Computed values

At the r2SCAN+rVV10 level, amorphous Si53B47 oxide (remark: a learned potential made the glass; the cells have voids) shows a mean Z*_B of 2.20 e, a mean Z*_O of -1.55 e and a mean Z*_Si of 3.21 e.
According to r2SCAN+rVV10, melt-quenched amorphous B45C5H10N40 (mass density 2.497 g cm⁻³) (remark: a learned potential made the glass) has a mean Z*_B of 2.03 e, a mean Z*_C of -1.09 e, a mean Z*_H of 0.07 e and a mean Z*_N of -2.14 e.
At the r2SCAN+rVV10 level, amorphous Ti92La8 oxide (remark: a learned potential made the glass) shows a mean Z*_La of 4.59 e, a mean Z*_O of -2.67 e and a mean Z*_Ti of 5.29 e.
At the r2SCAN+rVV10 level, melt-quenched amorphous SiO2–Al2O3–B2O3–TiO2 (67.1 mol% SiO2, 15.5 mol% Al2O3, 8.7 mol% B2O3, 8.7 mol% TiO2) (remark: a learned potential made the glass) shows a mean Z*_Al of 2.72 e, a mean Z*_B of 2.22 e, a mean Z*_O of -1.66 e, a mean Z*_Si of 3.24 e and a mean Z*_Ti of 3.83 e.
At the r2SCAN+rVV10 level, melt-quenched amorphous Al2O3–ZrO2–K2O–B2O3 (40.8 mol% Al2O3, 33.3 mol% ZrO2, 14.2 mol% K2O, 11.7 mol% B2O3) (remark: a learned potential made the glass) shows a mean Z*_Al of 2.67 e, a mean Z*_B of 2.16 e, a mean Z*_K of 1.23 e, a mean Z*_O of -1.89 e and a mean Z*_Zr of 4.35 e.
According to r2SCAN+rVV10, melt-quenched amorphous ZnO–WO3–In2O3 (72.3 mol% ZnO, 21.3 mol% WO3, 6.4 mol% In2O3) (remark: a learned potential made the glass) has a mean Z*_In of 3.35 e, a mean Z*_O of -2.01 e, a mean Z*_W of 5.20 e and a mean Z*_Zn of 2.18 e.
According to r2SCAN+rVV10, melt-quenched amorphous Se47Ge31Sb22 (remark: a learned potential made the glass) has a mean Z*_Ge of 1.89 e, a mean Z*_Sb of 1.75 e and a mean Z*_Se of -2.09 e.
At the r2SCAN+rVV10 level, melt-quenched amorphous Si30Ge29Se22S19 (remark: a learned potential made the glass) shows a mean Z*_Ge of 0.89 e, a mean Z*_S of -1.78 e, a mean Z*_Se of -1.53 e and a mean Z*_Si of 1.44 e.
At the r2SCAN+rVV10 level, amorphous Ta61Bi29Al10 oxide (remark: a learned potential made the glass) shows a mean Z*_Al of 3.29 e, a mean Z*_Bi of 4.38 e, a mean Z*_O of -2.50 e and a mean Z*_Ta of 5.94 e.
At the r2SCAN+rVV10 level, amorphous Si75B25 oxynitride with 65% N (remark: a learned potential made the glass) shows a mean Z*_B of 2.05 e, a mean Z*_N of -2.19 e, a mean Z*_O of -1.85 e and a mean Z*_Si of 3.24 e.
According to r2SCAN+rVV10, amorphous Al47Si35Ti11Ba7 oxide (remark: a learned potential made the glass) has a mean Z*_Al of 2.78 e, a mean Z*_Ba of 2.66 e, a mean Z*_O of -1.80 e, a mean Z*_Si of 3.23 e and a mean Z*_Ti of 3.92 e.
At the r2SCAN+rVV10 level, amorphous Sb28Ge10Se42S20 (remark: a learned potential made the glass) shows a mean Z*_Ge of 2.64 e, a mean Z*_S of -1.94 e, a mean Z*_Sb of 3.01 e and a mean Z*_Se of -1.75 e.
At the r2SCAN+rVV10 level, melt-quenched amorphous SiO2–Al2O3–B2O3–MgO (46.1 mol% SiO2, 18.4 mol% Al2O3, 13.2 mol% B2O3, 22.4 mol% MgO) (remark: a learned potential made the glass) shows a mean Z*_Al of 2.70 e, a mean Z*_B of 2.16 e, a mean Z*_Mg of 2.04 e, a mean Z*_O of -1.65 e and a mean Z*_Si of 3.12 e.
At the r2SCAN+rVV10 level, melt-quenched amorphous Si0.62B0.38O1.1N0.47 (remark: a learned potential made the glass; the cells have voids) shows a mean Z*_B of 2.14 e, a mean Z*_N of -1.99 e, a mean Z*_O of -1.70 e and a mean Z*_Si of 3.24 e.
At the r2SCAN+rVV10 level, melt-quenched amorphous Ge30P10Se60 (remark: a learned potential made the glass) shows a mean Z*_Ge of 2.27 e, a mean Z*_P of 0.61 e and a mean Z*_Se of -1.23 e.
According to r2SCAN+rVV10, melt-quenched amorphous C20H26N31Si23 (mass density 2.621 g cm⁻³) (remark: a learned potential made the glass) has a mean Z*_C of -0.20 e, a mean Z*_H of 0.11 e, a mean Z*_N of -2.37 e and a mean Z*_Si of 3.23 e.
At the r2SCAN+rVV10 level, amorphous Zr67Lu33 oxynitride with 50% N (remark: a learned potential made the glass) shows a mean Z*_Lu of 3.67 e, a mean Z*_N of -3.31 e, a mean Z*_O of -2.71 e and a mean Z*_Zr of 4.77 e.
According to r2SCAN+rVV10, melt-quenched amorphous Si0.8B0.2O0.27N1.09 (remark: a learned potential made the glass) has a mean Z*_B of 2.15 e, a mean Z*_N of -2.34 e, a mean Z*_O of -1.96 e and a mean Z*_Si of 3.31 e.
At the r2SCAN+rVV10 level, melt-quenched amorphous SnO2–In2O3–Al2O3 (78.8 mol% SnO2, 15.8 mol% In2O3, 5.5 mol% Al2O3) (remark: a learned potential made the glass) shows a mean Z*_Al of 2.88 e, a mean Z*_In of 3.36 e, a mean Z*_O of -2.07 e and a mean Z*_Sn of 4.06 e.
At the r2SCAN+rVV10 level, melt-quenched amorphous HfO2-TiO2-ZrO2 (molar ratio 51:35:14) (remark: a learned potential made the glass) shows a mean Z*_Hf of 5.23 e, a mean Z*_O of -2.55 e, a mean Z*_Ti of 4.79 e and a mean Z*_Zr of 5.35 e.
According to r2SCAN+rVV10, melt-quenched amorphous Se79As16P5 (remark: a learned potential made the glass) has a mean Z*_As of 1.71 e, a mean Z*_P of 1.72 e and a mean Z*_Se of -0.45 e.
According to r2SCAN+rVV10, melt-quenched amorphous Si0.89Ca0.11O1.22N0.45 (remark: a learned potential made the glass) has a mean Z*_Ca of 2.34 e, a mean Z*_N of -2.07 e, a mean Z*_O of -1.76 e and a mean Z*_Si of 3.16 e.
At the r2SCAN+rVV10 level, melt-quenched amorphous La0.56Hf0.44O1.41N0.21 (remark: a learned potential made the glass) shows a mean Z*_Hf of 4.56 e, a mean Z*_La of 4.15 e, a mean Z*_N of -3.13 e and a mean Z*_O of -2.62 e.
According to r2SCAN+rVV10, melt-quenched amorphous Si0.51Ca0.49O0.77N0.49 (remark: a learned potential made the glass) has a mean Z*_Ca of 2.38 e, a mean Z*_N of -2.31 e, a mean Z*_O of -2.00 e and a mean Z*_Si of 2.96 e.
At the r2SCAN+rVV10 level, melt-quenched amorphous Te48Si26As14S12 (remark: a learned potential made the glass) shows a mean Z*_As of 0.12 e, a mean Z*_S of -1.74 e, a mean Z*_Si of 2.02 e and a mean Z*_Te of -0.71 e.
At the r2SCAN+rVV10 level, melt-quenched amorphous TiO2-Ta2O5 (molar ratio 95.3:4.7) (remark: a learned potential made the glass) shows a mean Z*_O of -2.68 e, a mean Z*_Ta of 6.68 e and a mean Z*_Ti of 5.39 e.
At the r2SCAN+rVV10 level, amorphous As36Ge5Se59 (remark: a learned potential made the glass) shows a mean Z*_As of 1.56 e, a mean Z*_Ge of 2.47 e and a mean Z*_Se of -1.17 e.
According to r2SCAN+rVV10, melt-quenched amorphous O66.67Sn33.33 (remark: a learned potential made the glass) has a mean Z*_O of -2.05 e and a mean Z*_Sn of 4.11 e.
According to r2SCAN+rVV10, melt-quenched amorphous SiO2–Al2O3–CaO (64.7 mol% SiO2, 19.8 mol% Al2O3, 15.6 mol% CaO) (remark: a learned potential made the glass; the cells have voids) has a mean Z*_Al of 2.65 e, a mean Z*_Ca of 2.33 e, a mean Z*_O of -1.68 e and a mean Z*_Si of 3.12 e.
At the r2SCAN+rVV10 level, melt-quenched amorphous Ge25Se75 (remark: a learned potential made the glass) shows a mean Z*_Ge of 2.39 e and a mean Z*_Se of -0.80 e.
According to r2SCAN+rVV10, melt-quenched amorphous Zr0.69Hf0.24Al0.07O0.79N0.79 (remark: a learned potential made the glass) has a mean Z*_Al of 2.90 e, a mean Z*_Hf of 4.79 e, a mean Z*_N of -3.41 e, a mean Z*_O of -2.73 e and a mean Z*_Zr of 5.04 e.
According to r2SCAN+rVV10, amorphous Ge18Se50Te32 (remark: a learned potential made the glass) has a mean Z*_Ge of 2.48 e, a mean Z*_Se of -1.16 e and a mean Z*_Te of 0.42 e.